Simulation summary

According to r2SCAN+rVV10, Li2Tl2GeTe4 (Fmm2) has an E_f of -0.54 eV atom⁻¹.

At the r2SCAN level, TiW4C5 (R-3m) (no spin) shows an E_f of -0.32 eV atom⁻¹.

At the r2SCAN level, Cu2Ga4Te7 (C2) shows an E_f of -0.37 eV atom⁻¹.

According to r2SCAN+rVV10, BaCu2O3 (I41/amd) has an E_f of -1.54 eV atom⁻¹.

At the HSEsol level, CsLaS2 (R-3m) shows an E_f of -2.10 eV atom⁻¹.

At the r2SCAN level, RhIrO4 (Cmmm) shows an E_f of -0.98 eV atom⁻¹.

According to r2SCAN+U, VMoF6 (R3) has an E_f of -2.94 eV atom⁻¹.

At the r2SCAN level, Li2NiHfO4 (I-4m2) shows an E_f of -2.54 eV atom⁻¹.

According to r2SCAN+rVV10, MnVO(PO4) (C2/c) has an E_f of -2.46 eV atom⁻¹.

According to r2SCAN+rVV10, U3TiSb5 (P63/mcm) has an E_f of -0.67 eV atom⁻¹.

According to r2SCAN, CsNbCl3 (P63/mmc) has an E_f of -1.74 eV atom⁻¹.

According to PBE, Y2CH2 (P-3m1) has an E_f of -0.55 eV atom⁻¹.

At the r2SCAN level, SrNb2V2O11 (R-3m) shows an E_f of -2.86 eV atom⁻¹.

According to PBE, Zn3PI3 (C2221) has an E_f of -0.48 eV atom⁻¹.

At the r2SCAN+U level, Tl3CoO6 (Cmc21) shows an E_f of -0.86 eV atom⁻¹.

According to PBE, CoMoCl5 (C2/m) has an E_f of -0.79 eV atom⁻¹.